Calculated properties

AlPd4Ti3 (Pmma, No. 51) by r²SCAN → net magnetization 0.0 μB per atom
γ-SnCu3 (Fm-3m, No. 225) by r²SCAN (remark: elastically unstable) → volumetric mass density 9.13 g/cc; vs measured: SnCu3 (orthorhombic Cu3Ti type, Pmmn): density 8.9 g/cm³
Mg6RhIr2 (P-3m1) by r²SCAN → shortest Mg–Rh bond length 2.51 Å, shortest Mg–Ir bond length 2.63 Å
Ca2PdSi (Amm2) by r²SCAN → energy width ΔE of the hyperbolic window 0.22 eV, mean interband ε″ (800–2500 nm) 10